Relaxed structures from a DFT study of the ligand transfer F* + HCl → Cl* + HF, which hands Cl to the added Zn atom (originally bonded to 5 F) on ZnF2(110) with one added ZnF2 unit

They can include metastable forms and reference structures, such as a clean host or a free molecule. Learned potentials proposed many of the starting structures, and made any amorphous part.

A slab (ClF98HZn49), relaxed in r2SCAN+rVV10 with the first 40 atoms held:
149
Lattice="13.2354 0 0 6.6177 12.4841 0 0 0 25" pbc="T T F"
F 0.038 0 6
F 6.654 0 6
F 6.655 3.121 6
F 13.273 3.121 6
F 6.655 6.242 6
F 13.272 6.242 6
F 6.656 9.364 6
F 13.272 9.363 6
F 4.474 1.561 6.997
F 11.092 1.561 6.997
F 4.474 4.682 6.997
F 11.091 4.682 6.997
F 4.474 7.803 6.997
F 11.091 7.803 6.997
F 11.091 10.924 6.997
F 17.709 10.924 6.997
Zn 6.56 1.561 7.133
Zn 13.178 1.561 7.133
Zn 6.56 4.682 7.133
Zn 13.178 4.682 7.133
Zn 6.56 7.803 7.133
Zn 13.178 7.803 7.133
Zn 6.56 10.924 7.133
Zn 13.178 10.924 7.133
F 2.024 1.561 7.246
F 8.642 1.561 7.245
F 8.642 4.682 7.246
F 15.259 4.682 7.246
F 8.642 7.803 7.246
F 15.259 7.803 7.245
F 8.642 10.924 7.246
F 15.259 10.924 7.246
Zn 3.267 0 7.311
Zn 9.885 0 7.311
Zn 3.267 3.121 7.311
Zn 9.884 3.121 7.311
Zn 9.884 6.242 7.311
Zn 16.502 6.242 7.311
Zn 9.884 9.363 7.311
Zn 16.502 9.363 7.311
F 13.077 6.255 8.543
F 13.078 9.351 8.544
F 13.079 0.001 8.558
F 6.461 3.121 8.557
F 13.078 3.127 8.557
F 6.463 6.245 8.561
F 6.463 9.36 8.561
F 13.079 12.478 8.558
F 10.021 0.003 9.261
F 3.405 3.117 9.261
F 10.022 3.142 9.262
F 3.377 6.247 9.266
F 10.031 6.275 9.288
F 10.031 9.332 9.289
F 16.612 9.358 9.266
F 10.023 12.463 9.263
F 1.318 1.561 10.425
F 7.936 1.56 10.424
F 7.934 4.685 10.447
F 14.56 4.674 10.412
F 7.934 10.921 10.448
F 14.559 10.929 10.417
Zn 3.307 1.558 10.541
Zn 9.924 1.563 10.54
Zn 13.227 6.218 10.505
F 7.94 7.802 10.492
F 14.544 7.804 10.503
Zn 13.226 9.387 10.508
Zn 6.617 0.012 10.565
Zn 6.618 3.124 10.56
Zn 13.234 3.11 10.564
Zn 3.309 4.677 10.553
Zn 9.923 4.702 10.581
Zn 6.617 6.243 10.562
Zn 16.545 7.803 10.556
Zn 6.617 9.363 10.562
Zn 9.923 10.904 10.585
Zn 16.544 10.928 10.553
Zn 6.618 12.481 10.561
F 5.293 1.562 10.672
F 11.91 1.56 10.671
F 5.287 4.677 10.654
F 11.923 4.675 10.668
F 5.287 7.802 10.655
Zn 9.93 7.803 10.68
F 11.95 7.803 10.743
F 11.923 10.93 10.67
F 18.522 10.929 10.654
F 3.2 0.026 11.83
F 9.817 3.097 11.827
F 3.201 3.129 11.856
F 9.857 6.205 11.914
F 16.462 6.24 11.856
F 9.856 9.399 11.917
F 16.463 9.365 11.857
F 16.436 12.477 11.855
F 13.479 6.134 12.52
F 13.471 9.468 12.531
F 0.12 0.017 12.559
F 6.803 0.021 12.568
F 6.741 3.106 12.56
F 13.418 3.103 12.57
F 6.675 6.216 12.557
F 6.676 9.389 12.556
Zn 13.401 7.798 13.583
F 11.341 7.798 13.657
Zn 3.364 0.029 13.782
Zn 3.312 3.135 13.808
Zn 9.981 3.092 13.776
F 11.262 4.61 13.757
Zn 3.394 6.235 13.8
Zn 16.631 9.369 13.801
F 11.264 10.998 13.752
Zn 16.544 12.47 13.807
F 11.206 1.541 13.887
F 4.589 1.582 13.89
F 4.574 4.657 13.923
Zn 9.94 6.204 13.942
F 8.726 7.798 13.874
Zn 9.932 9.404 13.944
F 17.807 10.949 13.921
Zn 6.665 1.549 13.999
Zn 13.282 1.574 13.999
Zn 6.682 4.661 13.989
Zn 13.26 4.685 13.999
F 4.593 7.801 13.956
Zn 6.707 7.802 13.98
F 15.373 7.803 14.041
Zn 6.68 10.947 13.99
Zn 13.259 10.924 14
F 8.749 1.532 14.135
F 2.13 1.592 14.135
F 8.739 4.583 14.057
F 8.735 11.026 14.05
F 15.341 4.738 14.158
F 15.339 10.866 14.156
F 13.182 0.022 15.135
F 6.569 3.102 15.136
F 6.614 6.232 15.113
F 13.126 6.438 15.092
F 13.143 9.166 15.113
F 6.607 9.373 15.109
F 13.211 3.156 15.153
F 13.22 12.453 15.152
F 10.438 6.365 15.813
F 10.445 9.229 15.793
Zn 11.762 7.841 15.856
H 11.054 6.352 17.666
Cl 11.948 7.155 18.171

A slab (ClF98HZn49), relaxed in r2SCAN+rVV10 with the first 40 atoms held:
149
Lattice="13.2354 0 0 6.6177 12.4841 0 0 0 25" pbc="T T F"
F 0.038 0 6
F 6.654 0 6
F 6.655 3.121 6
F 13.273 3.121 6
F 6.655 6.242 6
F 13.272 6.242 6
F 6.656 9.364 6
F 13.272 9.363 6
F 4.474 1.561 6.997
F 11.092 1.561 6.997
F 4.474 4.682 6.997
F 11.091 4.682 6.997
F 4.474 7.803 6.997
F 11.091 7.803 6.997
F 11.091 10.924 6.997
F 17.709 10.924 6.997
Zn 6.56 1.561 7.133
Zn 13.178 1.561 7.133
Zn 6.56 4.682 7.133
Zn 13.178 4.682 7.133
Zn 6.56 7.803 7.133
Zn 13.178 7.803 7.133
Zn 6.56 10.924 7.133
Zn 13.178 10.924 7.133
F 2.024 1.561 7.246
F 8.642 1.561 7.245
F 8.642 4.682 7.246
F 15.259 4.682 7.246
F 8.642 7.803 7.246
F 15.259 7.803 7.245
F 8.642 10.924 7.246
F 15.259 10.924 7.246
Zn 3.267 0 7.311
Zn 9.885 0 7.311
Zn 3.267 3.121 7.311
Zn 9.884 3.121 7.311
Zn 9.884 6.242 7.311
Zn 16.502 6.242 7.311
Zn 9.884 9.363 7.311
Zn 16.502 9.363 7.311
F 13.077 6.255 8.543
F 13.078 9.351 8.544
F 13.078 0.001 8.558
F 6.461 3.121 8.557
F 13.078 3.128 8.557
F 6.462 6.246 8.561
F 6.463 9.36 8.561
F 13.078 12.478 8.558
F 10.023 0.003 9.261
F 3.406 3.117 9.261
F 10.023 3.143 9.262
F 3.379 6.247 9.265
F 10.032 6.275 9.289
F 10.031 9.332 9.289
F 16.613 9.359 9.265
F 10.024 12.463 9.263
F 1.318 1.561 10.423
F 7.936 1.561 10.421
F 7.934 4.685 10.445
F 14.56 4.674 10.41
F 7.934 10.922 10.447
F 14.559 10.93 10.415
Zn 3.307 1.558 10.541
Zn 9.925 1.564 10.539
Zn 13.228 6.219 10.505
F 7.941 7.802 10.491
F 14.545 7.804 10.501
Zn 13.227 9.387 10.508
Zn 6.617 0.012 10.565
Zn 6.619 3.124 10.56
Zn 13.235 3.11 10.564
Zn 3.309 4.677 10.553
Zn 9.923 4.703 10.583
Zn 6.617 6.243 10.562
Zn 16.546 7.803 10.556
Zn 6.618 9.363 10.562
Zn 9.924 10.904 10.585
Zn 16.544 10.928 10.553
Zn 6.618 12.482 10.561
F 5.294 1.563 10.672
F 11.911 1.56 10.67
F 5.287 4.676 10.655
F 11.924 4.675 10.668
F 5.287 7.803 10.655
Zn 9.93 7.803 10.68
F 11.95 7.803 10.742
F 11.924 10.93 10.671
F 18.522 10.929 10.653
F 3.199 0.026 11.829
F 9.815 3.097 11.827
F 3.199 3.129 11.855
F 9.857 6.205 11.916
F 16.461 6.24 11.856
F 9.854 9.399 11.917
F 16.461 9.365 11.856
F 16.435 12.478 11.854
F 13.48 6.134 12.52
F 13.474 9.467 12.531
F 0.123 0.018 12.56
F 6.804 0.021 12.568
F 6.743 3.106 12.56
F 13.423 3.103 12.569
F 6.677 6.216 12.556
F 6.68 9.39 12.556
Zn 13.403 7.798 13.584
F 11.342 7.799 13.654
F 11.265 10.998 13.748
Zn 3.366 0.03 13.781
Zn 3.308 3.136 13.807
Zn 9.979 3.093 13.776
F 11.262 4.61 13.755
Zn 3.398 6.235 13.8
Zn 16.63 9.37 13.8
Zn 16.545 12.47 13.806
F 11.206 1.542 13.884
F 4.59 1.583 13.886
F 4.574 4.656 13.917
Zn 9.942 6.204 13.946
F 4.595 7.803 13.95
F 8.726 7.798 13.878
Zn 9.932 9.404 13.943
F 17.807 10.949 13.92
Zn 6.665 1.549 13.998
Zn 13.282 1.574 13.997
Zn 6.682 4.661 13.988
Zn 13.261 4.685 13.997
Zn 6.707 7.803 13.979
F 15.375 7.802 14.045
Zn 6.681 10.947 13.991
Zn 13.259 10.924 14
F 8.749 1.532 14.138
F 2.131 1.59 14.137
F 8.739 4.584 14.059
F 8.736 11.028 14.051
F 15.342 4.739 14.16
F 15.34 10.867 14.157
F 13.182 0.023 15.136
F 6.567 3.102 15.136
F 6.606 6.232 15.112
F 13.128 6.437 15.092
F 13.143 9.166 15.113
F 6.608 9.374 15.11
F 13.213 3.156 15.152
F 13.215 12.453 15.151
F 10.443 6.369 15.813
F 10.445 9.233 15.791
Zn 11.756 7.837 15.85
H 11.11 6.371 17.784
Cl 12.007 7.221 18.182

A slab (ClF98HZn49), relaxed in r2SCAN+rVV10 with the first 40 atoms held:
149
Lattice="13.2354 0 0 6.6177 12.4841 0 0 0 25" pbc="T T F"
F 0.038 0 6
F 6.654 0 6
F 6.655 3.121 6
F 13.273 3.121 6
F 6.655 6.242 6
F 13.272 6.242 6
F 6.656 9.364 6
F 13.272 9.363 6
F 4.474 1.561 6.997
F 11.092 1.561 6.997
F 4.474 4.682 6.997
F 11.091 4.682 6.997
F 4.474 7.803 6.997
F 11.091 7.803 6.997
F 11.091 10.924 6.997
F 17.709 10.924 6.997
Zn 6.56 1.561 7.133
Zn 13.178 1.561 7.133
Zn 6.56 4.682 7.133
Zn 13.178 4.682 7.133
Zn 6.56 7.803 7.133
Zn 13.178 7.803 7.133
Zn 6.56 10.924 7.133
Zn 13.178 10.924 7.133
F 2.024 1.561 7.246
F 8.642 1.561 7.245
F 8.642 4.682 7.246
F 15.259 4.682 7.246
F 8.642 7.803 7.246
F 15.259 7.803 7.245
F 8.642 10.924 7.246
F 15.259 10.924 7.246
Zn 3.267 0 7.311
Zn 9.885 0 7.311
Zn 3.267 3.121 7.311
Zn 9.884 3.121 7.311
Zn 9.884 6.242 7.311
Zn 16.502 6.242 7.311
Zn 9.884 9.363 7.311
Zn 16.502 9.363 7.311
F 13.077 6.253 8.539
F 13.078 9.35 8.541
F 13.079 0.004 8.558
F 6.459 3.12 8.556
F 13.077 3.127 8.557
F 6.462 6.246 8.56
F 6.462 9.362 8.561
F 13.078 12.479 8.558
F 10.026 0.004 9.262
F 3.401 3.117 9.262
F 10.028 3.139 9.262
F 3.371 6.247 9.267
F 10.036 6.275 9.289
F 10.031 9.333 9.29
F 16.612 9.358 9.266
F 10.017 12.464 9.265
F 1.316 1.564 10.433
F 7.936 1.56 10.423
F 7.934 4.682 10.44
F 14.557 4.669 10.416
F 7.934 10.922 10.447
F 14.561 10.933 10.409
Zn 3.306 1.556 10.544
Zn 9.924 1.561 10.543
Zn 13.227 6.221 10.494
F 7.942 7.804 10.489
F 14.544 7.808 10.503
Zn 13.226 9.392 10.502
Zn 6.617 0.013 10.567
Zn 6.616 3.123 10.559
Zn 13.233 3.108 10.563
Zn 3.309 4.677 10.554
Zn 9.923 4.7 10.579
Zn 6.619 6.242 10.561
Zn 16.546 7.803 10.559
Zn 6.618 9.362 10.564
Zn 9.922 10.904 10.589
Zn 16.544 10.928 10.555
Zn 6.618 12.48 10.561
F 5.291 1.561 10.67
F 11.913 1.56 10.679
F 5.286 4.677 10.651
F 11.925 4.673 10.674
F 5.288 7.802 10.654
Zn 9.931 7.808 10.684
F 11.951 7.806 10.736
F 11.922 10.933 10.666
F 18.522 10.929 10.654
F 3.197 0.025 11.837
F 9.819 3.095 11.827
F 3.201 3.128 11.858
F 9.848 6.203 11.909
F 16.462 6.238 11.857
F 9.854 9.404 11.922
F 16.465 9.367 11.859
F 16.439 12.477 11.859
F 13.488 6.141 12.503
F 13.478 9.487 12.521
F 0.128 0.012 12.561
F 6.8 0.018 12.571
F 6.733 3.103 12.555
F 13.416 3.097 12.584
F 6.682 6.215 12.552
F 6.678 9.392 12.557
F 11.348 7.793 13.608
Zn 13.419 7.814 13.552
F 11.268 4.601 13.739
Zn 3.361 0.027 13.79
Zn 3.315 3.133 13.811
Zn 9.978 3.088 13.78
Zn 3.395 6.235 13.805
Zn 16.644 9.371 13.805
F 11.265 10.992 13.764
Zn 16.544 12.468 13.814
F 11.214 1.544 13.895
F 4.583 1.575 13.892
F 4.568 4.658 13.925
Zn 9.916 6.194 13.93
F 4.598 7.801 13.949
F 8.729 7.81 13.875
F 17.813 10.956 13.922
Zn 6.664 1.543 13.998
Zn 13.282 1.568 13.991
F 8.732 4.574 14.039
Zn 6.677 4.657 13.99
Zn 13.26 4.694 13.96
Zn 6.709 7.804 13.982
F 15.38 7.804 14.028
Zn 9.946 9.401 13.962
Zn 6.685 10.947 14
Zn 13.261 10.914 14.02
F 8.751 1.528 14.131
F 2.121 1.598 14.138
F 15.331 4.733 14.143
F 8.742 11.02 14.073
F 15.344 10.86 14.16
F 13.189 0.031 15.139
F 6.562 3.096 15.127
F 6.612 6.23 15.102
F 13.147 6.444 15.065
F 13.137 9.138 15.102
F 6.602 9.374 15.11
F 13.208 3.176 15.173
F 13.223 12.45 15.153
F 10.452 6.347 15.776
Zn 11.741 7.743 15.761
F 10.497 9.184 15.809
H 12.972 3.957 16.785
Cl 12.819 4.72 17.824

A slab (ClF98HZn49), relaxed in r2SCAN+rVV10 with the first 40 atoms held:
149
Lattice="13.2354 0 0 6.6177 12.4841 0 0 0 25" pbc="T T F"
F 0.038 0 6
F 6.654 0 6
F 6.655 3.121 6
F 13.273 3.121 6
F 6.655 6.242 6
F 13.272 6.242 6
F 6.656 9.364 6
F 13.272 9.363 6
F 4.474 1.561 6.997
F 11.092 1.561 6.997
F 4.474 4.682 6.997
F 11.091 4.682 6.997
F 4.474 7.803 6.997
F 11.091 7.803 6.997
F 11.091 10.924 6.997
F 17.709 10.924 6.997
Zn 6.56 1.561 7.133
Zn 13.178 1.561 7.133
Zn 6.56 4.682 7.133
Zn 13.178 4.682 7.133
Zn 6.56 7.803 7.133
Zn 13.178 7.803 7.133
Zn 6.56 10.924 7.133
Zn 13.178 10.924 7.133
F 2.024 1.561 7.246
F 8.642 1.561 7.245
F 8.642 4.682 7.246
F 15.259 4.682 7.246
F 8.642 7.803 7.246
F 15.259 7.803 7.245
F 8.642 10.924 7.246
F 15.259 10.924 7.246
Zn 3.267 0 7.311
Zn 9.885 0 7.311
Zn 3.267 3.121 7.311
Zn 9.884 3.121 7.311
Zn 9.884 6.242 7.311
Zn 16.502 6.242 7.311
Zn 9.884 9.363 7.311
Zn 16.502 9.363 7.311
F 13.079 6.25 8.543
F 13.082 9.356 8.546
F 13.071 0 8.551
F 6.454 3.121 8.558
F 13.071 3.123 8.554
F 6.457 6.247 8.555
F 6.458 9.36 8.555
F 13.073 12.479 8.563
F 3.414 0.01 9.26
F 3.413 3.112 9.263
F 10.028 3.146 9.268
F 3.395 6.27 9.267
F 10.032 6.251 9.288
F 10.041 9.324 9.265
F 16.631 9.361 9.281
F 16.654 12.469 9.265
F 1.328 1.562 10.414
F 7.932 1.562 10.419
F 7.943 4.675 10.422
F 14.556 4.667 10.399
F 7.931 10.928 10.409
F 14.562 10.931 10.42
Zn 13.234 0.005 10.541
Zn 9.921 1.568 10.53
Zn 3.31 4.679 10.532
Zn 6.626 6.233 10.542
Zn 13.241 6.226 10.509
F 7.946 7.8 10.462
F 14.55 7.81 10.496
Zn 6.63 9.361 10.546
Zn 13.243 9.387 10.52
Zn 9.926 10.922 10.507
Zn 6.623 0.006 10.574
Zn 3.311 1.561 10.574
Zn 6.619 3.123 10.563
Zn 13.232 3.111 10.552
Zn 9.924 4.703 10.617
Zn 9.942 7.771 10.642
Zn 16.556 7.82 10.605
Zn 16.552 10.916 10.6
F 5.295 1.559 10.691
F 11.913 1.558 10.671
F 5.293 4.679 10.661
F 11.923 4.682 10.683
F 5.31 7.808 10.69
F 11.949 7.807 10.702
F 11.919 10.922 10.674
F 18.542 10.918 10.692
F 9.79 0.025 11.838
F 16.422 6.213 11.832
F 9.782 9.413 11.808
F 9.832 12.469 11.847
F 3.206 3.128 11.858
F 9.831 3.104 11.852
F 9.834 6.221 11.948
F 16.446 9.37 11.912
F 0.205 0.037 12.534
F 6.788 6.186 12.53
F 13.456 6.152 12.522
F 6.777 3.112 12.562
F 13.415 3.091 12.554
F 6.791 9.379 12.576
F 13.466 9.477 12.551
F 13.385 12.479 12.581
F 11.302 7.882 13.466
Zn 13.346 7.803 13.639
F 4.646 7.733 13.691
Zn 10.005 9.363 13.75
F 17.857 11.006 13.699
Zn 9.94 0.006 13.792
Zn 3.36 3.114 13.812
Zn 9.98 3.133 13.806
F 11.28 4.652 13.836
Zn 3.386 6.225 13.779
Zn 9.951 12.475 13.8
F 4.593 1.536 13.879
F 11.217 1.567 13.892
F 4.605 4.656 13.897
Zn 6.705 7.762 13.881
Zn 16.637 9.361 13.917
F 11.223 10.922 13.912
Zn 6.675 10.956 13.893
Zn 6.675 1.531 13.996
Zn 13.288 1.559 14.009
Zn 13.306 4.643 13.954
Zn 6.719 4.66 14.003
Zn 10.048 6.288 14.013
F 15.367 7.773 14.04
F 8.741 7.892 14.024
F 2.144 1.563 14.131
F 8.757 1.559 14.123
F 8.797 4.675 14.14
F 15.371 4.693 14.128
F 8.746 10.91 14.108
Zn 13.293 10.886 14.056
F 15.357 10.914 14.159
F 6.581 3.094 15.122
F 13.243 3.134 15.14
F 6.606 6.264 15.086
F 13.206 6.353 15.075
F 12.991 9.128 15.109
F 6.404 9.361 15.132
F 19.83 12.452 15.104
F 13.199 12.441 15.154
H 5.141 9.347 15.643
F 10.612 6.885 15.78
F 17.382 9.343 15.807
Zn 12.285 7.507 16.441
Cl 12.999 8.007 18.34

A slab (ClF98HZn49), relaxed in r2SCAN+rVV10 with the first 40 atoms held:
149
Lattice="13.2354 0 0 6.6177 12.4841 0 0 0 25" pbc="T T F"
F 0.038 0 6
F 6.654 0 6
F 6.655 3.121 6
F 13.273 3.121 6
F 6.655 6.242 6
F 13.272 6.242 6
F 6.656 9.364 6
F 13.272 9.363 6
F 4.474 1.561 6.997
F 11.092 1.561 6.997
F 4.474 4.682 6.997
F 11.091 4.682 6.997
F 4.474 7.803 6.997
F 11.091 7.803 6.997
F 11.091 10.924 6.997
F 17.709 10.924 6.997
Zn 6.56 1.561 7.133
Zn 13.178 1.561 7.133
Zn 6.56 4.682 7.133
Zn 13.178 4.682 7.133
Zn 6.56 7.803 7.133
Zn 13.178 7.803 7.133
Zn 6.56 10.924 7.133
Zn 13.178 10.924 7.133
F 2.024 1.561 7.246
F 8.642 1.561 7.245
F 8.642 4.682 7.246
F 15.259 4.682 7.246
F 8.642 7.803 7.246
F 15.259 7.803 7.245
F 8.642 10.924 7.246
F 15.259 10.924 7.246
Zn 3.267 0 7.311
Zn 9.885 0 7.311
Zn 3.267 3.121 7.311
Zn 9.884 3.121 7.311
Zn 9.884 6.242 7.311
Zn 16.502 6.242 7.311
Zn 9.884 9.363 7.311
Zn 16.502 9.363 7.311
F 13.092 6.252 8.548
F 13.087 9.355 8.546
F 13.093 0.001 8.558
F 6.463 3.125 8.553
F 13.083 3.126 8.563
F 6.471 6.244 8.56
F 6.468 9.356 8.558
F 13.092 12.481 8.555
F 3.388 3.12 9.268
F 9.994 3.132 9.259
F 3.366 6.245 9.269
F 9.995 6.279 9.278
F 10.005 9.337 9.287
F 16.599 9.356 9.27
F 9.994 12.471 9.268
F 16.613 12.479 9.263
F 14.551 4.672 10.447
F 14.555 10.924 10.449
Zn 9.92 1.55 10.544
F 1.311 1.575 10.47
F 7.93 1.567 10.452
Zn 6.59 3.115 10.547
F 7.904 4.683 10.498
Zn 13.222 6.22 10.526
F 7.919 7.801 10.539
F 14.54 7.798 10.518
Zn 13.217 9.379 10.516
F 7.927 10.923 10.464
Zn 6.612 0.01 10.557
Zn 13.233 0 10.566
F 11.907 1.549 10.645
Zn 3.293 1.563 10.56
F 5.278 1.553 10.631
Zn 13.211 3.116 10.578
Zn 3.296 4.679 10.561
F 5.277 4.688 10.645
Zn 9.905 4.693 10.552
F 11.909 4.685 10.644
Zn 6.6 6.247 10.56
F 5.279 7.801 10.642
Zn 16.534 7.8 10.564
Zn 6.603 9.372 10.553
Zn 9.919 10.915 10.587
F 11.919 10.935 10.646
Zn 16.538 10.919 10.567
F 18.513 10.935 10.626
Zn 9.923 7.821 10.68
F 11.939 7.798 10.7
F 9.893 3.092 11.815
F 3.221 0.027 11.852
F 3.235 3.14 11.883
F 9.845 6.195 11.856
F 16.477 6.239 11.871
F 9.882 9.423 11.912
F 16.491 9.354 11.876
F 16.452 12.472 11.865
F 6.621 3.075 12.545
F 6.598 9.416 12.548
F 13.409 9.446 12.532
F 0.1 0.011 12.567
F 6.751 0.031 12.561
F 13.32 3.131 12.586
F 13.44 6.128 12.557
F 6.546 6.242 12.603
F 11.256 7.725 13.533
F 8.678 7.843 13.746
Zn 13.272 7.797 13.655
Zn 3.327 0.015 13.809
Zn 3.306 3.143 13.84
Zn 9.948 3.1 13.771
F 8.666 4.588 13.768
Zn 16.545 6.246 13.821
Zn 16.606 9.357 13.829
F 11.248 10.992 13.842
Zn 16.552 12.472 13.823
F 11.183 1.552 13.923
Zn 6.644 4.653 13.914
Zn 9.92 6.249 13.865
Zn 6.673 7.841 13.92
F 4.561 1.582 13.971
Zn 6.64 1.564 14.022
Zn 13.26 1.591 14.002
F 4.561 4.703 14.014
F 11.171 4.661 13.966
F 15.316 7.814 14.025
Zn 10.007 9.353 13.968
Zn 6.681 10.948 14.014
F 17.798 10.931 13.971
Zn 13.266 10.959 13.962
F 8.724 1.54 14.088
F 2.104 1.591 14.092
Zn 13.212 4.724 14.073
F 4.572 7.768 14.05
F 15.331 10.883 14.114
F 8.747 10.963 14.082
F 15.312 4.725 14.162
F 13.198 0.03 15.134
F 6.61 3.154 15.126
F 12.965 6.468 15.122
F 6.609 9.35 15.111
F 13.156 9.253 15.089
F 13.236 12.47 15.149
F 13.212 3.16 15.162
F 6.928 6.239 15.167
H 8.245 6.22 15.661
F 9.235 6.187 15.8
F 10.521 8.87 15.776
Zn 12.138 8.143 16.435
Cl 12.89 7.606 18.311

A slab (ClF97Zn49), relaxed in r2SCAN+rVV10 with the first 40 atoms held:
147
Lattice="13.2354 0 0 6.6177 12.4841 0 0 0 25" pbc="T T F"
F 0.038 0 6
F 6.654 0 6
F 6.655 3.121 6
F 13.273 3.121 6
F 6.655 6.242 6
F 13.272 6.242 6
F 6.656 9.364 6
F 13.272 9.363 6
F 4.474 1.561 6.997
F 11.092 1.561 6.997
F 4.474 4.682 6.997
F 11.091 4.682 6.997
F 4.474 7.803 6.997
F 11.091 7.803 6.997
F 11.091 10.924 6.997
F 17.709 10.924 6.997
Zn 6.56 1.561 7.133
Zn 13.178 1.561 7.133
Zn 6.56 4.682 7.133
Zn 13.178 4.682 7.133
Zn 6.56 7.803 7.133
Zn 13.178 7.803 7.133
Zn 6.56 10.924 7.133
Zn 13.178 10.924 7.133
F 2.024 1.561 7.246
F 8.642 1.561 7.245
F 8.642 4.682 7.246
F 15.259 4.682 7.246
F 8.642 7.803 7.246
F 15.259 7.803 7.245
F 8.642 10.924 7.246
F 15.259 10.924 7.246
Zn 3.267 0 7.311
Zn 9.885 0 7.311
Zn 3.267 3.121 7.311
Zn 9.884 3.121 7.311
Zn 9.884 6.242 7.311
Zn 16.502 6.242 7.311
Zn 9.884 9.363 7.311
Zn 16.502 9.363 7.311
F 13.082 6.249 8.544
F 13.086 9.356 8.546
F 13.072 0.006 8.555
F 6.462 3.118 8.561
F 13.078 3.125 8.556
F 6.458 6.242 8.56
F 6.459 9.361 8.557
F 13.076 12.48 8.565
F 3.418 0.012 9.259
F 10.023 0.005 9.265
F 3.405 3.117 9.266
F 10.018 3.142 9.272
F 3.382 6.249 9.267
F 10.036 6.249 9.287
F 10.045 9.323 9.264
F 16.619 9.361 9.267
F 1.325 1.555 10.433
F 7.936 1.558 10.441
F 7.938 4.684 10.448
F 14.561 4.671 10.421
F 7.931 10.933 10.402
F 14.561 10.933 10.42
Zn 13.234 6.223 10.51
F 7.945 7.794 10.456
F 14.549 7.807 10.495
Zn 13.238 9.386 10.518
Zn 9.922 10.923 10.507
Zn 6.617 0.007 10.576
Zn 3.31 1.564 10.571
Zn 9.923 1.568 10.553
Zn 6.622 3.125 10.564
Zn 13.234 3.108 10.553
Zn 3.313 4.679 10.556
Zn 9.923 4.701 10.614
Zn 6.62 6.242 10.563
Zn 9.937 7.771 10.644
Zn 16.55 7.806 10.564
Zn 6.629 9.361 10.554
Zn 16.548 10.93 10.56
Zn 19.848 12.482 10.558
F 5.296 1.563 10.69
F 11.912 1.556 10.675
F 5.292 4.679 10.665
F 11.923 4.676 10.679
F 5.294 7.805 10.664
F 11.948 7.807 10.702
F 11.919 10.923 10.673
F 18.528 10.923 10.665
F 9.78 9.413 11.804
F 9.838 12.474 11.842
F 3.211 3.128 11.866
F 9.833 3.103 11.859
F 9.84 6.214 11.942
F 16.459 6.239 11.857
F 16.461 9.369 11.86
F 16.435 12.482 11.862
F 13.454 6.153 12.522
F 6.731 9.377 12.549
F 13.475 9.476 12.547
F 6.771 3.117 12.562
F 13.407 3.085 12.553
F 6.72 6.235 12.559
F 6.769 12.479 12.559
F 13.391 12.477 12.583
F 11.297 7.887 13.463
Zn 13.32 7.805 13.638
Zn 3.36 3.12 13.82
Zn 9.979 3.126 13.813
F 11.278 4.648 13.839
Zn 3.373 6.236 13.809
Zn 9.985 9.366 13.75
Zn 16.615 9.362 13.813
Zn 9.957 12.482 13.795
Zn 16.55 12.478 13.818
F 4.595 1.539 13.886
F 11.207 1.556 13.9
F 4.592 4.667 13.911
F 4.581 7.794 13.93
F 11.23 10.918 13.891
F 17.805 10.948 13.89
Zn 6.673 1.533 13.997
Zn 13.286 1.549 14.001
Zn 13.3 4.639 13.952
Zn 6.714 4.668 13.996
Zn 10.045 6.282 14.011
Zn 6.702 7.796 13.984
F 15.344 7.809 14.039
F 8.759 7.867 13.997
Zn 6.677 10.92 13.983
F 8.753 1.546 14.129
F 2.144 1.573 14.115
F 8.794 4.665 14.126
F 15.363 4.704 14.13
F 8.768 10.93 14.102
Zn 13.275 10.881 14.056
F 15.344 10.868 14.183
F 6.579 3.096 15.117
F 13.238 3.129 15.133
F 6.62 6.235 15.113
F 13.21 6.35 15.073
F 12.978 9.127 15.115
F 6.549 9.361 15.105
F 19.835 12.475 15.125
F 13.211 12.439 15.153
F 10.616 6.875 15.782
Zn 12.282 7.494 16.446
Cl 13.065 7.979 18.322
